First-principles data

According to ωB97M-V/SMD//B3LYP-D4, the cleavage of the Ga–N bond by HBr in water for the Ga(OH)2(H2O)-NHGa(OH)2(H2O) cluster model of GaN (explicit solvation by 3 extra waters, 1 molar etchant in preassociated form, bond from metal to entering group formed first) (remark: this method missed its lab check; includes the metal's uptake of water; the metal may hold too few waters; forms with a further bridge, which can be much lower, were left out) has a ΔEel(separated reactants → reactant complex) of -96.3 kJ mol⁻¹, an electronic energy of transition state 1 (gallium–bromine bond formation) referenced to the infinitely separated reactants of -88.7 kJ mol⁻¹, a ΔE_elec (separated reactants → INT, bond intact, new metal-bound group other than H2O) of -112.4 kJ mol⁻¹, an electronic energy of the second transition state (Ga–N bond breaking) with respect to the isolated reactants of -52.7 kJ mol⁻¹ and a ΔEel(separated reactants → product complex) of -125.0 kJ mol⁻¹.
According to r²SCAN+rVV10//rev-vdW-DF2, the reaction SiC* → C* + Si* on Al-terminated Al3Ta(110) (remark: not checked against measurements) has an energy of reaction with all species adsorbed separately of 1.32 eV.
At the transition-state theory on rev-vdW-DF2//r²SCAN+rVV10 level, the reaction O-H* + HfCp2Cl2 → O-Hf(C5H5)2Cl* + HCl (HfCp2Cl2 = dichlorobis(cyclopentadienyl)hafnium) at a full inhibitor layer of (dimethylamino)trimethylsilane (bound by SiMe3(NMe2) + H* → SiC3H9* + C2H7N; 2.8 per nm²), less one molecule per cell, on amorphous SiO2 with 4.1 OH/nm² (lateral cell area 1.45 nm², under 10 Pa of gas) (remark: not checked against measurements; one patch of a glass that a learned potential made; the slab has a lower form; with estimated vibrations) shows a log10(r_net / s⁻¹) per site at 150 °C, competing reactions neglected of -11.2, a log10(r_net / s⁻¹) per site at 250 °C, competing reactions neglected of -9.5 and a log10(r_net / s⁻¹) per site at 350 °C, competing reactions neglected of -8.2.
According to HSE06 hybrid DFT, Ge on In's site next to interstitial F in bixbyite In2O3 [Ia-3] (charge +1, spin 1/2, on the In site with 6 O at a mean 2.18 Å, about C1 symmetry, nucleus: O with 1 Ge at 1.89 Å and 2 In at 2.29 to 2.37 Å, with the most spin) (remark: a lower, rearranged state exists) has a smallest-magnitude principal value of the ¹⁷O hyperfine tensor of 72.5 MHz, an intermediate-magnitude principal value of the ¹⁷O hyperfine tensor of 73.2 MHz, a ¹⁷O HFC principal value Aii (greatest in magnitude) of -301 MHz and a core-polarisation term of the isotropic ¹⁷O HFCC of 108 MHz.
According to DD-PBE0, an O vacancy holding one H in amorphous In-Ga oxide (In:Ga = 1:2) (mean over sites) (remark: a learned potential made the glass; not checked against measurements) has a reaction energy per H for filling the vacancy from H2 gas (negative = favorable), charge state 0 when empty and +1 when filled, Fermi level at the CBM of 0.22 eV and a reaction energy per H for filling the vacancy from H2 gas (negative = favorable), charge state +2 when empty and +1 when filled, Fermi level at the CBM of -1.10 eV.
According to a mean-field microkinetic model on rev-vdW-DF2 (worse than guessing on published processes), thermal-mode ALD Ru on Ru(0001) (precursor: Ru(CH2C(CH3)C(CH3)CH2)(CO)3, co-reactant: NH3) (doses: 10 Pa for 2 s then 100 Pa for 10 s, with 5 s purges, dmbd: 2,3-dimethylbutadiene) (remark: this model missed its lab check; the model has no sink for the precursor's carbon, so any that stays limits growth; self-limited growth, with solid C favoured) has a net growth per cycle of ruthenium at a deposition temperature of 400 °C of 1.9 atoms/nm².
At the PBE0-D3(BJ)/SMD//B3LYP-D4 level, the cleavage of the Si–O bond by H3PO4 in water for the Si(OH)2F-OSi(OH)3 cluster model of SiO2 (3 additional explicit H₂O, etchant at 1 mol L⁻¹, associative reaction path) (remark: this method missed its lab check) shows a maximum Gibbs energy rise from the reactants or any minimum to a later transition state at 25 °C of 52.1 kJ mol⁻¹ and a log10 of the reaction rate per bond in 1/s from the Eyring equation at 25 °C with 1 M etchant of 3.7.
According to transition-state theory on rev-vdW-DF2//r²SCAN+rVV10 (no better than guessing on published processes), the initial uptake of bis(ethylcyclopentadienyl)ruthenium after the inhibitor butanethiol (100 Pa; a full layer wherever it stays) on bare Cu(111) versus methylated amorphous SiO2 (a model of SiOCH), with 2.8 Si-CH3 and 1.4 OH per nm² (precursor at 10 Pa) (remark: this method missed its lab check on sticking probabilities; first steps on ideal surfaces, not a film's selectivity; one patch of a glass that a learned potential made; the limits are for a further step that takes 1 s or no time; the slab may have a lower form; this approach missed its lab check on selectivity; uptake on Cu(111) is rough; uptake on SiOCH may be too high) has a lower bound on the uptake rate on Cu(111) relative to that on SiOCH at 150 °C, as log10 of -19.6 and a log10(uptake rate on Cu(111) / uptake rate on SiOCH) at 150 °C, upper limit of -16.7.
According to harmonic transition-state theory on r²SCAN+rVV10//rev-vdW-DF2, SiHI_ads → SiH_ads + I_ads on silicon-terminated TaSi2(10-12) (remark: the same calculation in rev-vdW-DF2 missed its lab check on barriers; the surface itself rearranges) has a common logarithm of the rate constant of the back reaction in s⁻¹ per site, at 300 °C and unit coverages of 2.6.
At the HSE06 hybrid DFT level, interstitial H near the interface of amorphous Al2O3 on β-Ga2O3(-201) (z = 5.3 Å into a-Al2O3 (z = 0 at interface 1), nearest bonded atoms 1 O at q = +1 and 2 Al at q = -1) (remark: one site in one model; a metastable level; this method missed its lab check) shows a thermodynamic transition level ε(0/-1) relative to the β-Ga2O3 VBM of 2.45 eV, a transition level below conduction band of β-Ga2O3 (0/-1) of 1.74 eV, an ε(0/-1) − E_VBM, a-Al2O3 of 1.78 eV and an energy from the 0/-1 transition level up to the amorphous Al2O3 CBM of 3.66 eV.
According to rev-vdW-DF2//r²SCAN+rVV10, the reaction La* + 3 F* + 3 H(Me2amd)(g) → La vacancy + La(Me2amd)3(g) + 3 HF(g) (Me2amd = N,N'-dimethylacetamidinate) at a top La atom (originally bonded to 9 F) on LaF3 (0001) (in-plane supercell area: 1.33 nm2) (remark: r2SCAN+rVV10 missed its lab check on which materials etch) has an overall reaction energy per atom removed of 7.16 eV.
At the r²SCAN+rVV10//rev-vdW-DF2 level, the (110) facet of Ni2Si [Pnma, No. 62] (outer planes as cut: Ni/Ni/Ni/Si at depths of 0.0/0.2/0.6/0.8 Å, axes: 5.0 × 3.7 × 7.0 Å) (remark: not checked against measurements) shows an electron work function of 4.7 eV. In the lab, Ni2Si (Pnma) shows a work function of 4.79 eV (polycrystal).
According to r²SCAN+rVV10, the reaction Si-O + H2O → Si-OH + H-O of one molecule with one Si-O bond in a-SiOC (9 at.% C, H-free, Si42C10O64 supercell) (at one 1.68 Å bond selected for low transition-state and product energies, attacked Si coordinated by 3 O and 1 C, leaving O by 2 Si, Si–O–Si angle 125°) (remark: this method missed its lab check on reaction energies; the glass is a bond-switching model) has a change in Gibbs free energy on reaction at 1 bar per gaseous species and 25 °C of -1.04 eV, a change in Gibbs free energy on reaction at 1 bar per gaseous species and 400 °C of -0.42 eV and a change in Gibbs free energy on reaction at 1 bar per gaseous species and 900 °C of 0.36 eV.
At the HSE06 + Boltzmann transport with a constant mean free path level, Sn2Rh [I4/mcm, No. 140] (DFT-r2SCAN optimised crystal structure) (remark: not checked against measurements) shows a transverse orbital magnetoresistance ratio averaged over three axes for field times mean free path of 100 T nm of 2.0 %, a transverse orbital magnetoresistance ratio averaged over three axes for field times mean free path of 1000 T nm of 51 %, an orbital LMR at B × MFP = 100 T nm (mean of three axes) of 1.3 % and an orbital LMR at B × MFP = 1000 T nm (mean of three axes) of 19 %.
According to r²SCAN-D4//ωB97M-V, the gas-phase reaction Ti(NMe2)3(OtBu) → Ti(NMe2)3(OH) + Me2C=CH2 (remark: not checked against measurements) has a one-step enthalpy of the transition state relative to the reactants at 298 K of 224.5 kJ mol⁻¹.
At the r²SCAN ΔSCF level, an N atom (bonded to 1 Al at 2.06 Å and 5 Ta at 2.21 to 2.35 Å; in the electrode's outer plane) in a stack of amorphous Al2O3 between TaN(001) electrodes (remark: atoms' shifts narrowly missed their lab check; one small model of the interface; the stack has a lower, rebuilt form) shows a N 1s core-electron binding energy (CEBE) from the Fermi level, with one-line calibration to experiment of 397.81 eV and a N 1s CLS vs. mean BE inside the electrode of -0.19 eV.
According to ωB97M-V/SMD//B3LYP-D4, Si–N bond cleavage by aqueous HF2⁻ in the silicon nitride cluster model Si(NHSiH3)3-NH2 (3 additional explicit H₂O, etchant at 1 mol L⁻¹, associative reaction path) (remark: this method missed its lab check) has a complexation free energy at 25 °C (reactant complex minus separated reactants) of 18.0 kJ mol⁻¹, a free energy of the Si–F bond-forming transition state TS1 relative to the isolated reactants at 25 °C of 34.3 kJ mol⁻¹, a Gibbs free energy of the intermediate (adduct) relative to the separated reactants at 25 °C of -34.6 kJ mol⁻¹, a ΔG‡(TS2) with respect to the separated reactants for Si–N bond scission at 25 °C of -8.4 kJ mol⁻¹ and a G(product complex) − G(separated reactants) at 25 °C of -54.4 kJ mol⁻¹.
At the r2SCAN meta-GGA level, a Sb_Se center in ordered ZnSe0.25S0.75 [P-43m, No. 215] (alloy with ordered site occupancies) shows a nearest-neighbour Sb–S distance, charge state +5 of 2.46 Å, an antimony displacement from the lattice site in the +5 charge state of 1.90 Å, a nearest-neighbour Sb–Zn distance, charge state 0 of 2.51 Å and an antimony displacement from the lattice site in the 0 charge state of 0.04 Å.
At the LAK on r²SCAN geometries level, a Zn atom (bonded to 4 O; to 5 O without the defect; 2.57 Å from the defect) at an O vacancy (charge 0; the missing O was bonded to 1 In, 1 Ga and 2 Zn; nearest metals Ga at 1.6 Å, Zn at 1.7 Å, In at 2.4 Å, Zn at 2.6 Å and Zn at 3.3 Å) in amorphous In-Ga-Zn oxide (In:Ga:Zn = 1:1:4) (remark: such values missed their lab check; a learned potential made the glass) shows a C_Q(⁶⁷Zn) of -18.3 MHz.
At the HSE06 ΔSCF on r²SCAN+rVV10 geometries level, an N atom (bonded to 2 C and Si, and to Zr of the surface) of intact adsorbed SiMe3(NMe2) on hydroxylated m-ZrO2(-111) at a bridging OH coverage of 4.5 nm⁻² (surface concentration Γ = 0.75 nm⁻²) (remark: its lab check passed, but had no case like this; a bond of the surface opens) shows a binding energy Eb of the nitrogen 1s level with respect to the vacuum level of the surface without adsorbates (calibrated to one measured line) of 403.62 eV.
According to scalar-relativistic ωB97M-V, a pair of neutral Mn and Bi atoms in vacuum (energies in the center-of-mass system, classical scattering by the repulsive branch of the lowest state identified) (remark: not checked against measurements) has a σMT(E = 100 eV) of 4.97 Å², a σMT(E = 300 eV) of 3.09 Å², a σMT(E = 1000 eV) of 1.68 Å² and a σMT(E = 3000 eV) of 0.915 Å².
According to r2SCAN meta-GGA, wurtzite GaN with Lu on 33.3% of the cation sites ((0001) film at +1% biaxial strain, one quasi-random Ga32Lu16N48 cell) (remark: not checked against measurements) has a unit-cell parameter a of 3.399 Å and a lattice parameter c of 5.224 Å.
According to optB88-vdW//rev-vdW-DF2, cleavage of Ir(CH2CCH2)(CO)3* into Ir(CO)3* and CH2CCH2* on IrSi(011) terminated by Si (axis convention b < a < c) (remark: the same calculation in rev-vdW-DF2 missed its lab check) has an intrinsic activation energy of the surface step, from the adsorbed reactant of 0.64 eV.
According to harmonic transition-state theory on rev-vdW-DF2, Al(CH3)2ClF* + IrF5* -> Ir(CH3)F5* + Al(CH3)ClF* on Al/Ir-terminated IrAl (110) (remark: this method missed its lab check on barriers; only an estimate, as no saddle converged) has a log10(kf/s⁻¹) at 200 °C, per site at unit coverages of -3.0, a log10(kf/s⁻¹) at 300 °C, per site at unit coverages of 0.1, a log10(kf/s⁻¹) at 400 °C, per site at unit coverages of 2.3 and a common logarithm of the rate constant of the back reaction in s⁻¹ per site, at 300 °C and unit coverages of 3.9.
According to r²SCAN + Landauer transport, the Σ5(310)[001] STGB in fcc Al (remark: this method missed its lab check) has an area-specific resistance of 0.349 fΩ m², a R̄ of 33.4 % and a Landauer conductance per unit area of 0.9575 ×10¹⁵ S/m².
According to r²SCAN+rVV10, MoOCl4 adsorbed on a full inhibitor layer of acetylacetone (enol) (bound by Hacac → C5H7O2* + ½ H2; 3.4 per nm²), less one molecule per cell, on bare TiN(100) slab (1.78 nm² periodic slab model) (remark: not checked against measurements; its electronic state is in doubt) has a ΔE_ads for the molecularly adsorbed state (negative = stable) of -3.23 eV.
According to HSE06 on r²SCAN geometries, 3C-SiC (F-43m) with Sn on 3.7% of the C sites (1.8×10²¹ cm⁻³) (periodic array of neutral dopants, at the undoped r2SCAN lattice, no spin-orbit coupling) (remark: not checked against measurements) has an Ω_cell × rms electron–dopant matrix element Mkk′ for k and k′ 0.96 Å⁻¹ apart at 0.89 eV from the band edge of 98 eV Å³.
According to RPBE ΔSCF on r²SCAN+rVV10 geometries, a surface Cu atom (bonded to H and 9 Cu, and to Si of the adsorbate; level with the adsorbate-free surface's top heavy atom; one of 2 alike) beside intact adsorbed Si2H6 on uncovered (111) face of copper (surface concentration Γ = 1.14 nm⁻²) (remark: its lab check passed, but had no case like this; partly dissociated, with a bond stretched by over 18%; at best metastable, as a reacted form is lower) has a Cu 2p3/2 core-level binding energy (CLBE, Fermi-level reference, aligned to one measured peak) of 933.23 eV and a XPS chemical shift of Cu 2p3/2 from the substrate component of 0.42 eV.
At the a collision-limit estimate on ωB97M(2)//PBE0-D3(BJ) level, the gas-phase reaction [ZnMe(OH)]2 → 2 ZnMe(OH) (remark: not checked against measurements) shows a log10(k∞,max/s⁻¹) at 200 °C of 2.5, a log10(k∞,max/s⁻¹) at 300 °C of 5.2 and a log10(k∞,max/s⁻¹) at 400 °C of 7.1.
At the r²SCAN+rVV10 level, t-HfO2:Nd (P42/nmc) with 6.25% Nd on the cation sublattice and 1.56% charge-compensating V_O on the O sublattice (polar-phase (111) in-plane lattice, ε∥ = +2%, this phase in its lowest-energy epitaxial orientation, single quasirandom Hf30Nd2O63 supercell) (remark: the tetragonal cell is distorted, and is tetragonal only on average) shows an average volume per cation of 34.09 Å^3 and an average in-plane stress (positive = tensile, negative = compressive) of 2.6 GPa.
At the r²SCAN on r²SCAN+rVV10 geometries level, a vacant N site at the (21-30)-oriented 180° domain wall in w-AlN (kinked IDB*, kink spacing 2½ cells, migrating by kink motion, charge state +1, one defect per 82 Å² of wall) (remark: not checked against measurements; uncorrected for its images' field, which can attract the wall) shows a binding energy of the defect to the domain wall, positive for attraction of 0.224 eV and an absolute energy difference between the two domains of 0.000 eV.
At the CCSD(T) with measured sublimation enthalpies and rev-vdW-DF2's formation energy of the solid level, the reaction Ti(C6H6)2(g) + 2 Al(CH3)2Cl(g) + 39/2 H2(g) → TiAl(s) + Al(CH3)Cl2(g) + 15 CH4(g) shows an enthalpy of reaction at 298 K of -13.42 eV.